{"compound": "B4P2AsSb", "space_group": "#115", "method": "r²SCAN", "mean atomic volume [A^3/atom]": 13.6}
{"compound": "TeS3", "space_group": "R-3c", "method": "TM", "mean atomic volume [A^3/atom]": 20.4}
{"compound": "WPtBaO6", "space_group": "#149", "method": "r2SCAN+D3(BJ)", "mean atomic volume [A^3/atom]": 15.2}
{"compound": "GaNaAs", "space_group": "#12", "system": "-2% biaxial strain in the (001) plane", "method": "PET-OMat-S (machine-learned potential)", "mean atomic volume [A^3/atom]": 23.6}
{"compound": "RbGeH3", "space_group": "#160", "method": "LDA", "mean atomic volume [A^3/atom]": 15.6}
{"compound": "K3BrI2", "space_group": "P-3m1", "method": "SevenNet-l3i5 (machine-learned potential)", "mean atomic volume [A^3/atom]": 43.6}
{"compound": "BaAu2Al3", "space_group": "P6/mmm", "method": "PET-OMAD-S (machine-learned potential)", "mean atomic volume [A^3/atom]": 20.6}
{"compound": "Rh5Mg", "space_group": "#155", "system": "at 6 GPa", "method": "GGA-PBEsol", "mean atomic volume [A^3/atom]": 13.5}
{"compound": "Ga3GdO6", "space_group": "#146", "method": "PET-OMat-S (machine-learned potential)", "mean atomic volume [A^3/atom]": 11.2}
{"compound": "SnTi2Se6", "space_group": "C2/m", "method": "r2SCAN+rVV10", "mean atomic volume [A^3/atom]": 24.2}
{"compound": "Pt3Ir", "space_group": "#47", "method": "AM05", "mean atomic volume [A^3/atom]": 14.7}
{"compound": "Sc4SnB2Se", "space_group": "P-6m2", "method": "r2SCAN+SOC", "mean atomic volume [A^3/atom]": 18.7}
{"compound": "TaNbSi3C5", "space_group": "P3m1", "method": "HISS+SOC", "mean atomic volume [A^3/atom]": 11.7}
{"compound": "Zn3Mg2Se4Te", "space_group": "#160", "method": "SevenNet-l3i5 (machine-learned potential)", "mean atomic volume [A^3/atom]": 26.2}
{"compound": "In5P4Sb", "space_group": "Cm", "system": "+2% uniaxial strain along [100]", "method": "HSE06", "mean atomic volume [A^3/atom]": 27.6}
{"compound": "In5As2Sb3", "space_group": "Imm2", "system": "-4.5% biaxial strain in the (001) plane", "method": "PET-OMat-S (machine-learned potential)", "mean atomic volume [A^3/atom]": 32.2}